Q: What does transition-state theory on r²SCAN+rVV10 give for the reaction Hf(OiPr)4 → C12H27HfO4* + H* (by C-H scission; Hf(OiPr)4 = tetraisopropoxohafnium) at a full inhibitor layer of butanethiol (bound by BuSH → C4H9S* + ½ H2; 6.1 per nm²) on bare W(110) (1.48 nm² cell, gas at 10 Pa) (remark: not checked against measurements; from a constrained structure, not a true saddle; the final products' energy is unknown; the inhibitors move aside, over an unknown barrier; with estimated vibrations)?
A: The log₁₀ of the net reaction rate per surface site (s⁻¹) at 150 °C, side reactions ignored is -48.9, the log₁₀ of the net reaction rate per surface site (s⁻¹) at 250 °C, side reactions ignored is -40.8 and the log₁₀ of the net reaction rate per surface site (s⁻¹) at 350 °C, side reactions ignored is -35.2.

Task: estimate the transition-state theory on ωB97M-V//r²SCAN+rVV10 result for the reaction [C6H6N]* + HfCp(OMe)3 → OMe* + [C6H6N]Hf(C5H5)(OMe)2 (HfCp(OMe)3 = (cyclopentadienyl)trimethoxohafnium) at a full inhibitor layer of aniline (bound by aniline + OH* → C6H6N* + H2O; 4.2 per nm²) on amorphous HfO<sub>2</sub> surface bearing 6.7 OH groups per nm² (1.19 nm² cell, gas at 10 Pa) (remark: not checked against measurements; one patch of a glass that a learned potential made; with estimated vibrations).
Answer: log₁₀ of the net reaction rate per surface site (s⁻¹) at 150 °C, side reactions ignored -14.6, log₁₀ of the net reaction rate per surface site (s⁻¹) at 250 °C, side reactions ignored -13.1 and log₁₀ of the net reaction rate per surface site (s⁻¹) at 350 °C, side reactions ignored -12.1

Q: What does transition-state theory on rev-vdW-DF2//r²SCAN+rVV10 give for the reaction Co(CO)3(NO) → Co(CO)2(NO)* + CO* at a full inhibitor layer of (dimethylamino)trimethylsilane (bound by SiMe3(NMe2) → SiC5H14N* + ½ H2; 1.9 per nm²), less one molecule per cell, on clean Ru(0001) (1.57 nm² cell, gas at 10 Pa) (remark: not checked against measurements; an unconfirmed saddle; with estimated vibrations)?
A: The log₁₀ of the net reaction rate per surface site (s⁻¹) at 150 °C, side reactions ignored is 4.3, the log₁₀ of the net reaction rate per surface site (s⁻¹) at 250 °C, side reactions ignored is 4.2 and the log₁₀ of the net reaction rate per surface site (s⁻¹) at 350 °C, side reactions ignored is 4.0.

Q: What does transition-state theory on ωB97M-V//r²SCAN+rVV10 give for the reaction Mo(MeCp)(CO)2(NO) → Mo(MeCp)(CO)(NO)* + CO (Mo(MeCp)(CO)2(NO) = dicarbonyl(methylcyclopentadienyl)(nitrosyl)molybdenum) at a full inhibitor layer of bis(dimethylamino)dimethylsilane (bound by SiMe2(NMe2)2 + H* → SiC4H12N* + C2H7N; 2.1 per nm²) on amorphous SiO2 with 4.1 OH per nm² (1.45 nm² cell, gas at 10 Pa) (remark: not checked against measurements; an unconfirmed saddle; one patch of a glass that a learned potential made; the separated products may be too high; the slab has a lower form; with estimated vibrations)?
A: The log₁₀ of the net reaction rate per surface site (s⁻¹) at 150 °C, side reactions ignored is -14.1, the log₁₀ of the net reaction rate per surface site (s⁻¹) at 250 °C, side reactions ignored is -11.8 and the log₁₀ of the net reaction rate per surface site (s⁻¹) at 350 °C, side reactions ignored is -10.2.

Q: What does transition-state theory on rev-vdW-DF2//r²SCAN+rVV10 give for the reaction Ru(tmm)(CO)3 → Ru(tmm)(CO)2* + CO* (Ru(tmm)(CO)3 = tricarbonyl(trimethylenemethane)ruthenium) at a full inhibitor layer of (dimethylamino)dimethyl(octyl)silane (bound by SiMe2(nOct)(NMe2) → SiC12H28N* + ½ H2; 1.1 per nm²) on TiN(100) (clean surface) (1.78 nm² cell, gas at 10 Pa) (remark: not checked against measurements; from a constrained structure, not a true saddle; other bonds change too; the product can fall back, so it assumes a further step that takes 1 s; the top may be a constrained point on the way into the layer; with estimated vibrations)?
A: The log₁₀ of the net reaction rate per surface site (s⁻¹) at 150 °C, side reactions ignored is -10.3, the log₁₀ of the net reaction rate per surface site (s⁻¹) at 250 °C, side reactions ignored is -10.4 and the log₁₀ of the net reaction rate per surface site (s⁻¹) at 350 °C, side reactions ignored is -10.9.

Q: What does transition-state theory on rev-vdW-DF2//r²SCAN+rVV10 give for the reaction 2 PC8H18O3* → PC8H18O2* + PC8H17O3* + HO* at a full inhibitor layer of octylphosphonic acid (bound by OctPO3H2 → PC8H18O3* + ½ H2; 5.4 per nm²) on bare Cu(111) (1.48 nm² cell) (remark: r2SCAN+rVV10 missed its lab check on layers' densities and losses; a lower path may exist; faster ways of decomposing weren't searched; other bonds change too; the product can fall back, so it assumes a further step that takes 1 s; the products may lie far above their lowest places; with estimated vibrations)?
A: The log₁₀ of the net reaction rate per surface site (s⁻¹) at 150 °C, side reactions ignored is -25.1, the log₁₀ of the net reaction rate per surface site (s⁻¹) at 250 °C, side reactions ignored is -20.3, the log₁₀ of the net reaction rate per surface site (s⁻¹) at 350 °C, side reactions ignored is -17.0 and the log₁₀ of the net reaction rate per surface site (s⁻¹) at 450 °C, side reactions ignored is -14.7.